Computed values

r2SCAN+SOC gives B at the C position in Yb2CN2O2 in P-3m1 (substitution level 1/4) (remark: doubtful: it includes the strain energy of another functional's geometry) a ΔE_sub of 0.65 eV. DFT (PBEsol) predicts that Cd at the Sn position in Sc6PtSn2 in P31m (substitution level 1/12) has a ΔE_sub of 1.35 eV. PET-OMat-S (machine-learned potential) predicts that Cl at the S position (site 6 of 7) in Ag4CdGe2S7 in Cc (substitution level 1/14) has a ΔE_sub of -0.19 eV. HSE06 hybrid DFT gives Ga at the Pb position (site 2 of 3) in ordered PbSe0.25Te0.75 in Pmmm (substitution level 1/16) (remark: doubtful) a ΔE_sub of 1.03 eV. HSE06 hybrid DFT predicts that Bi at the Ge position in thortveitite-type In2Ge2O7 (substitution level 1/6) has a ΔE_sub of 4.47 eV. DFT (PBEsol) gives P at the Te position in Sc3As2Te in P6_3/mmc (substitution level 1/8) a ΔE_sub of 0.11 eV. SevenNet-l3i5 (machine-learned potential) predicts that Sb at the Fe position in FePt3 in P4/mmm (substitution level 1/8) has a ΔE_sub of 0.01 eV. r2SCAN meta-GGA predicts that Li at the Zn position in ScHfRhZn in P4mm (substitution level 1/8) has a ΔE_sub of 0.95 eV. TM gives Hf at the La position in LaAl4 in Immm (substitution level 1/5) (remark: doubtful: it includes the strain energy of another functional's geometry) a ΔE_sub of 2.53 eV. DFT (PBEsol) predicts that C substituting for As in Al3BP3As in Pmm2 (1 in 4) has a ΔE_sub of 1.20 eV. PET-OMat-S+D3(BJ) (machine-learned potential) predicts that Au substituting for Cd (site 1 of 4) in Cd4Zn2S5Se in P3m1 (1 in 12) has a ΔE_sub of 1.79 eV. HSE06 hybrid DFT predicts that Ti at the Si position in α-FeSi2 (substitution level 1/16) has a ΔE_sub of 0.25 eV.